| formula | case | functional | remark | log10 of the net turnover frequency in s⁻¹ at 150 °C, neglecting competing reactions | log10 of the net turnover frequency in s⁻¹ at 250 °C, neglecting competing reactions | log10 of the net turnover frequency in s⁻¹ at 350 °C, neglecting competing reactions |
|---|---|---|---|---|---|---|
| bare W(110) slab | reaction HfI4 → HfI4* (between the inhibitors) at a full inhibitor layer of (dimethylamino)trimethylsilane (bound by SiMe3(NMe2) → SiC5H14N* + ½ H2; 2.0 per nm²), cell footprint 1.48 nm², gas pressure set to 10 Pa | transition-state theory on optB88-vdW//r²SCAN+rVV10 | not checked against measurements; from a constrained structure, not a true saddle; other bonds change too; the inhibitors move aside, over an unknown barrier; the top may be a constrained point on the way into the layer; with estimated vibrations | 3.4 | 2.7 | 2.1 |